[r²SCAN+rVV10] amorphous GeS2, reaction Ge-S + H2O → Ge-OH + H-S of one molecule with one Ge-S bond, at one 2.15 Å bond picked for a low transition state, with the attacked Ge bonded to 3 S, and the leaving S to 2 Ge at an angle of 105° to the bond, at the transition state (remark: a learned potential made the glass; the attacked bond doesn't fully break): QTAIM charge of the attacked Ge center = 1.60 e, leaving S Bader charge = -0.60 e, q_Bader(O of the molecule) = -1.22 e, AIM charge on the hydrogen atom being transferred = 0.40 e